DFT results

Crystal; Symmetry; Case; Theory; Remark; Result
amorphous 1:1:2 indium-gallium-zinc oxide; -; "O atom (bonded to 1 In, 1 Ga and 2 Zn; 2.64 Å from the defect) at interstitial H (charge -1; as H on metal; nearest metals Zn at 1.6 Å, Zn at 1.9 Å, Zn at 2.6 Å, Ga at 2.8 Å and Zn at 3.2 Å)"; LAK on r²SCAN geometries; "such values missed their lab check; a learned potential made the glass; usually not the lowest form at this charge"; ¹⁷O C_Q 2.97 MHz
β-Si3N4(0001) with 6.0 Si-H and 6.0 NH per nm²; -; etch step (*N)2(*NH)SiH + HF(g) + H2O(g) → (*N)2(*NH)SiF + H2(g) + H2O(g) (HF replacing H, with H2O as the proton's relay), periodic surface cell, 1.50 nm² in area; transition-state theory on rev-vdW-DF2//r²SCAN+rVV10; r2SCAN+rVV10 missed its lab check on barriers; "log10 of the rate constant (s⁻¹) from the adsorbed state at 25 °C -13.5; log10 of the rate constant (s⁻¹) from the adsorbed state at 250 °C -2.8; log10 of the rate constant (s⁻¹) from the adsorbed state at 600 °C 2.9"
dissociative electron capture by gaseous SnClI2 to give SnI2 + Cl⁻; -; -; CCSD(T)//ωB97X-D3(BJ); not checked against measurements; thermochemical threshold at 0 K -1.47 eV
the reaction Si(CH3)3(OH)* → Si(CH3)2(OH)* + CH3* on Mo(110); -; -; rev-vdW-DF2; "this method missed its lab check; the saddle is mainly another motion than the bond's breaking"; "energy barrier for the surface reaction from the adsorbed initial state 0.66 eV; ETS relative to the gas-phase reactant -0.35 eV"
AlHMe2 adsorbed on Si(100)-(2×1), with one Cl on each dimer atom; -; coverage 0.85 per nm², intact; r²SCAN+rVV10; at best metastable, as a reacted form is lower in r2SCAN+rVV10; "shortest Al_ads–Cl_surf bond distance 2.53 Å; largest adsorption-induced change in Al-H bond length 0.044 Å"
t-HfO2 (112) slab in vacuum (P42/nmc, 7 cation layers); -; indices defined for lattice constants 3.6, 3.6, 5.2 Å, nothing adsorbed; LDA on r²SCAN+rVV10 geometries; not checked against measurements; parent bulk phase energy with the monoclinic (P21/c) bulk set to zero 114.6 meV per cation
reaction of [Hf(OH)2(H2O)6]²⁺ with NH2OH in water to give [Hf(NH2O)(OH)(H2O)5]²⁺ and 2 H2O; -; ligand, in any protonation state: hydroxylamine; ωB97M-V/SMD//B3LYP-D4 with 12 explicit outer waters plus a DLPNO-CCSD(T) correction found without them; not checked against measurements, and ωB97M-V/SMD's mean absolute error on binding constants is 1.8 log units; log Keq at 25 °C 6.2
titanium silicide (TiSi2); Fddd; vacancy-mediated Li diffusion, substitutional on the Si site, paired with a Si vacancy, a < b < c setting, chemical potentials limited by the elemental phases or spontaneous vacancy formation, competing compounds neglected; RPBE on r²SCAN geometries; "the same calculation in r2SCAN missed its lab check; diffusion in real samples may be far faster"; "activation energy for diffusion including vacancy formation in the titanium-rich limit 2.16 eV; activation energy for diffusion including vacancy formation in the silicon-rich limit 2.93 eV"
2H-MoTe2; P63/mmc; Zn_{i}, chemical potentials referenced to the elemental phases; rev-vdW-DF2 with HSE06 band edges; "a lower state may be missing; not checked against measurements"; "formation energy with the Fermi level at midgap 1.29 eV; favored charge state for the Fermi level at the gap center 1 e"
gaseous InFI⁻; -; singlet, anion of: fluoroiodoindium; ωB97X-D3(BJ); -; "R_In–F 2.063 Å; R_In–I 2.903 Å; bond angle ∠(F–In–I) 97 °"
the gas-phase dissociative ionization e⁻ + RhF(OH) → Rh(OH) + F⁺ + 2 e⁻; -; -; r²SCAN-D4//ωB97X-D3(BJ); not checked against measurements; thermochemical threshold at 0 K 22.07 eV
polar orthorhombic Hf0.5Zr0.5O2 (space group 29) with a cation-site Ce fraction of 12.5%; -; no applied stress, one SQS realization with cell contents Hf14Zr14Ce4O64; r²SCAN+rVV10; -; "density ρ 8.064 g/cm³; effective phonon frequency of the polar modes 292 cm-1"